{"formula": "loss of one H atom from adsorbed SiH2(CH3)2 to the Ir(111) surface, leaving SiH(CH3)2* and H*", "xc": "optB88-vdW//rev-vdW-DF2", "remark": "the same calculation in rev-vdW-DF2 missed its lab check; it probably has a faster way to split; no saddle, as the path falls straight to the products; a reactant or product has no intact minimum", "energy of the proposed path's top relative to the gas-phase reactant [eV]": -0.43}
{"formula": "surface reaction HCOOH_ads → CHOH_ads + O_ads on Mo(110) with 10.7 × 10¹⁴ cm⁻² of preadsorbed F", "case": "slab cell with a surface area of 1.12 nm²", "xc": "rev-vdW-DF2", "remark": "this method missed its lab check on clean surfaces' barriers; the layer has a lower arrangement that the search missed; the layer rearranges into a higher form than its reference, and a lower one may exist; the barrier may be far too high, as the top wasn't joined to the reactant; any barrier to entering the layer is left out; no saddle, as the path falls straight to the products", "energy of the proposed path's top relative to the gas-phase reactant [eV]": -0.96}
{"formula": "the reaction O2* → 2 O* on Ru(0001) precovered with 2.0 tmm per nm²", "case": "1.02 nm² cell, tmm: trimethylenemethane", "xc": "RPBE//rev-vdW-DF2", "remark": "any barrier to entering the layer is left out; no saddle, as the path falls straight to the products; the top lies below the separated reactants or products", "energy of the proposed path's top relative to the gas-phase reactant [eV]": -1.57}
{"formula": "dissociation of adsorbed HCl into adsorbed Cl and H on Rh(111)", "xc": "RPBE//rev-vdW-DF2", "remark": "no saddle was found on the path", "energy of the proposed path's top relative to the gas-phase reactant [eV]": 0.16}